Simulation summary

According to r2SCAN+rVV10//rev-vdW-DF2, Ru(acac)2(CO)2* → Ru(acac)(CO)2* + acac* on Ru(0001) with 5.0 CH3 nm⁻² preadsorbed (1.59 nm² cell, acac: acetylacetonate) (remark: the same calculation in rev-vdW-DF2 missed its lab check on clean surfaces' barriers; the clean surface's value is doubtful) has an energy of the transition state less that on the clean surface, both relative to the gas of 2.45 eV.
According to r2SCAN+rVV10//rev-vdW-DF2, MoOCl4* dissociation to MoCl4* + O* on CO/Mo(321) with 7.2 CO species/nm² (A = 1.11 nm²) (remark: the same calculation in rev-vdW-DF2 missed its lab check on clean surfaces' barriers; the saddle has no imaginary mode on a rigid slab; the layer rearranges into a higher form than its reference, and a lower one may exist; the clean surface's value is doubtful; further bonds break past the saddle) has an energy of the transition state less that on the clean surface, both relative to the gas of 2.64 eV.